HSE06 predicts that BrFe2I5 (space group P1) has a calculated least direct gap of 2.02 eV and a calculated band gap with spin-orbit coupling of 1.73 eV. r2SCAN+U predicts that CuO9Rh2Sr4 (space group C2) has a magnetic moment of 0.19 μB per atom. r2SCAN gives BiRh2SbTi2 (space group Pm) an electron mass (at 2° from [101]) of 0.79 m_e and an electron mass (across that direction) of 0.88 m_e. r2SCAN gives AlMg14Sn (space group Amm2) a nearest neighbours (Mg–Al) of 3.09 Å, a nearest neighbours (Mg–Mg) of 3.10 Å and a nearest neighbours (Mg–Sn) of 3.11 Å.